Al2Sn2O7/GaN insulator-semiconductor interface by r2SCAN with hybrid band edges (remark: a learned potential made the glass) -> hole barrier 1.279 eV